{"formula": "AgScS2", "sg": "No. 160", "case": "neutral S vacancy defect (Vac_S) (4-fold site), 28-atom cell, from the pure elements", "xc": "MS2", "remark": "doubtful: it includes the strain energy of another functional's geometry", "formation energy E_f [eV]": 3.1}
{"formula": "Bi4InSbTe9", "sg": "P1", "case": "neutral Te vacancy (site 4 of 9), 30-atom cell, from the pure elements", "xc": "PBE+D3(BJ)", "formation energy E_f [eV]": 1.5}